DFT results

## CaMgCu in P$\bar{6}$2m, #189, (10$\bar{1}$0) surface plane, 13.0 Å thick layer
HSE06 hybrid DFT results
calculated band gap: 0.00 eV

## Ba3ScTi2O9 in P-3m1
TASK results
density of states within about 0.4 eV of the Fermi level: 0.444 states/eV per atom
largest spin moment on one atom: 0.160 μB

## Hf2TaSSe5, neutral Hf vacancy (next to 2 S and 4 Se) in a sheet, 27-atom cell, from the pure elements
r2SCAN+D3(BJ)+SOC results
remark: doubtful: it includes the strain energy of another functional's geometry
formation energy: 5.37 eV

## KH$_{3}$Cu$_{2}$P$_{2}$O$_{8}$F$_{2}$ in C2/m, #12, F$_{\mathrm{i}}$[0], 36-atom cell, μ$_{i}$ = μ$_{i}$(pure element)
HSE06 hybrid DFT results
remark: doubtful: it includes the strain energy of another functional's geometry
formation energy: 0.70 eV